Calculated properties

At the HISS level, a neutral Au interstitial in AuSe6Br2 (space group P-1) (27-atom cell) (remark: doubtful: the average over energy may be far from the value at the Fermi level itself, and can even change the other way) shows a density of states N(E) averaged over approximately EF ± 0.4 eV of 0.204 states/eV per atom.
At the DFT (PBEsol) level, Rh2SnPb3 (space group Fmm2) shows a density of states N(E) averaged over approximately EF ± 0.4 eV of 0.521 states/eV per atom and a ΔH_mix relative to RhSn2 (I4/mcm) and RhPb2 (I4/mcm) of 12.85 meV per atom.
According to DFT-LDA, Mg2AgAuIn2Te6 (space group P1) (remark: doubtful: it includes the strain energy of another functional's geometry) has a formation energy per atom of -0.4 eV atom⁻¹.
According to hybrid DFT (HSE06), HfCo2Ga (space group P4/mmm) (remark: doubtful: the average over energy may be far from the value at the Fermi level itself, and can even change the other way) has a density of states N(E) averaged over approximately EF ± 0.4 eV of 0.338 states/eV per atom.
According to DFT-LDA, RhPtPd2Ga2 (space group Pmc21) (remark: doubtful: it includes the strain energy of another functional's geometry) has a formation energy per atom of -0.6 eV atom⁻¹.
According to hybrid DFT (HSE06), SrSnS2(0 1 0) surface (space group Pmn21) (11.8 Å film) has an ionisation energy of 3.0 eV.
At the MS-PBEl level, Nb2Pt2S7Br (space group P3m1) (middle pair) (remark: doubtful: the average over energy may be far from the value at the Fermi level itself, and can even change the other way) shows a density of states N(E) averaged over approximately EF ± 0.4 eV of 0.390 states/eV per atom.
According to SOGGA, Sr2La2O5 (space group Cmce) (remark: doubtful) has a mh* (harmonic average over directions) of 1.507 mₑ.
At the DFT (r2SCAN) level, the (010) surface of PtNi2Cu3 (space group Cm) (5.2 Å film) shows a density of states N(E) averaged over approximately EF ± 0.2 eV of 0.642 states/eV per atom, a spin polarization ratio near the Fermi energy of -46.78 % and a maximum local spin moment of 0.994 μB.
At the DFT (PBEsol) level, CdSb2(0001) surface (space group P-3m1) (5.5 Å film) (remark: doubtful) shows a density of states N(E) averaged over approximately EF ± 0.2 eV of 0.816 states/eV per atom.
According to BLYP, MgSc2Au2(1 0 0) surface (space group P4/mbm) (15.3 Å film) has a calculated band gap Eg of 0.0 eV.
According to HISS, a neutral Cr vacancy (V_{Cr}) in CaCr2B6 (space group Immm) (27-atom cell) has a density of states N(E) averaged over approximately EF ± 0.4 eV of 0.222 states/eV per atom.
According to DFT (r2SCAN), a neutral Hf vacancy (V_{Hf}) in HfZrGe2 (space group R-3m) (52-atom cell, from the pure elements) has a formation enthalpy of 4.4 eV.
At the DFT (r2SCAN) level, Pt substituting for Ag (site 1 of 2) in Ag2HgGeTe4 (space group I-4) (1 in 8) shows a lattice parameter a of 6.362 Å, a c lattice constant of 12.65 Å, an average distance from the dopant site to its 4 nearest neighbors of 2.602 Å and a change in average atomic volume of -1.009 %.
At the PET-OMat-S (machine-learned potential) level, LaYPdCu(1 1 0) surface (space group F-43m) (10.0 Å film) shows a γ_surf of 0.7 J/m^2.
At the r2SCAN+D3(BJ) level, a neutral Si vacancy (V_{Si}) in silicon monophosphide (space group P-3m1) (36-atom cell) shows an average outward movement of the atoms coordinating the defect site of -0.597 Å and a largest displacement of a host atom of 1.131 Å.
At the vdW-DF3-opt1 level, a neutral Te vacancy (V_{Te}) (site 4 of 4) in Cd3STe2 (space group P3m1) (48-atom cell, from the pure elements) (remark: doubtful: it includes the strain energy of another functional's geometry) shows a formation enthalpy of 2.5 eV.
According to mBEEF, neutral antisite As on the Ga sublattice (As_{Ga}) (site 2 of 4) in Ga8AsSb7 (space group P2) (32-atom cell, from the pure elements) (remark: doubtful: it includes the strain energy of another functional's geometry) has a formation enthalpy of 1.6 eV.
According to BLYP, a substitutional Ga impurity at the Ge site (Ga_{Ge}) in V5B2Ge (space group Fmmm) (1 in 4) (remark: doubtful: it includes the strain energy of another functional's geometry) has a substitution energy E_sub of 0.7 eV.
According to DFT (PBEsol), a neutral H interstitial in Sr2WAgO6 (space group C2/m) (30-atom cell, from the pure elements) has a formation enthalpy of -1.1 eV.
At the DFT (r2SCAN) level, a neutral Ta vacancy in TaSnSe2 (space group P63/mmc) (32-atom cell) shows a density of states N(E) averaged over approximately EF ± 0.4 eV of 0.412 states/eV per atom.
According to HSE12, Zn2Cr3AlSe8 (space group R-3m) has a calculated band gap Eg of 1.7 eV.
At the DFT-LDA level, a neutral Se vacancy (Vac_{Se}) (next to 1 Mo and 2 V) in MoVSe4 (space group Pmma) (24-atom cell) shows a density of states N(E) averaged over approximately EF ± 0.4 eV of 0.583 states/eV per atom and a maximum local spin moment of 0.003 μB.
According to DFT (r2SCAN), a substitutional C impurity at the B site (C_{B}) in Li2B2S5 (space group Cmcm) (1 in 8) has a substitution energy E_sub of 3.3 eV.